According to DFT-r2SCAN, a neutral Pt-on-Ag antisite defect (PtAg) in intermetallic PtPd2Ag3 in P-3m1 (36-atom cell, chemical potentials of the pure elements) has an E_f of 0.16 eV.